Computed values

formula  system  functional  remark  result
β-Si3N4(0001) with 6.0 NH2 and 6.0 NH per nm²  surface N atom (bonded to 2 H and Si, and to Ta of the adsorbate; donating 2 H bonds to N; level with the adsorbate-free surface's top heavy atom) beside intact adsorbed TaF5, coverage 0.67 per nm²  PBEsol ΔSCF on r2SCAN+rVV10 geometries  its lab check passed, but had no case like this  binding energy E$_{b}$ of the nitrogen 1s level with respect to the vacuum level of the surface without adsorbates (calibrated to one measured line) 402.87 eV; ΔE$_{B}$(N 1s) relative to the substrate line 2.32 eV
(101) surface of α-cristobalite SiO$_{2}$ with a single-silanol density of 4.9 nm⁻²  N atom (in C6H6N; bonded to H and C, and to Si of the surface) of the adsorbed product of the step OH* + aniline → NHPh* + H2O, adsorbed at an areal density of 0.61/nm²  HSE06 ΔSCF on r2SCAN+rVV10 geometries  its lab check passed, but had no case like this; the product may have lower forms  binding energy E$_{b}$ of the nitrogen 1s level with respect to the vacuum level of the surface without adsorbates (calibrated to one measured line) 404.38 eV